Computed values

At the DFT-PBEsol level, the Pt_Mn defect in full-Heusler MnCo2Ge (1/8 substitution) shows a net spin moment of the cell of 38.82 μB and a largest spin moment on one atom of 3.049 μB.
At the PBEsol+U level, the Cu_In defect in cubic spinel CdIn2O4 (1/8 substitution) shows a net spin moment of the cell of 2 μB and a largest spin moment on one atom of 0.903 μB.
At the DFT-r2SCAN level, the neutral V_Fe defect (next to 4 Fe, 6 Ni and 2 Pd) in Fe6PdNi5 in Cmmm (supercell of 36 atoms) (remark: doubtful) shows a net spin moment of the cell of 61 μB.
According to DFT-PBEsol, O substituting for N (site 1 of 4) in GaAl4BN6 in P3 (1 in 18) has a net spin moment of the cell of 0.926 μB and a largest spin moment on one atom of 0.120 μB.